Calculated properties

Formula & Case & Theory & Remark & XPS chemical shift of Ta 4f7/2 from the substrate component [eV] \\
\hline
structurally distorted (100)-oriented cubic TaN with a bare surface & surface Ta atom (bonded to 5 N, and to I of the adsorbate; 0.6 Å below the adsorbate-free surface's top heavy atom; one of 2 alike) beside reacted HI (split into I (on Ta) and H (on Ta)), θ = 0.65 nm⁻² & PBEsol ΔSCF on r²SCAN+rVV10 geometries & its lab check passed, but had no case like this; the thin slab distorts; the surface is metastable, as it has a lower form; the slab is probably too thin, so it may be 0.4 eV off; other products may be lower & -0.24 \\